{"compound": "bixbyite In2O3", "system": "vacancy-zirconium pair (Vac_In–Zr_In), charge -1, spin 1/2, on the In site with 6 O at a mean 2.18 Å and the In site with 6 O at a mean 2.19 Å, about C1 symmetry, nucleus: In with 6 O at 2.10 to 2.27 Å, 2.22 Å from the atom with the most spin", "method": "r²SCAN on HSE06 geometries", "remark": "this charge is never the stable one; the sign means little, as η is near 1", "CQ(¹¹⁵In) [MHz]": 172}